First-principles data

Formula & Space group & Functional & Density of states within about 0.2 eV of the Fermi level [states/eV per atom] & Spin polarisation near the Fermi level [%] & Shear modulus (Hill average) [GPa] & Young's modulus (Hill average) [GPa] & Elastic constant C11 [GPa] & Elastic constant C12 [GPa] \\
\hline
TaRe2S5Se & P3m1 & rVV10 & 0.844 & 15.09 & 15.13 & 41.24 & 93.42 & 70.93 \\